First-principles data

Compound  Space group  System  Functional  Lowest zone-center optical phonon frequency (negative if imaginary) [cm^-1]
Ba2O6TiZr  Fm-3m  under biaxial strain of -2% in the (001) plane  DFT-r2SCAN  -58.58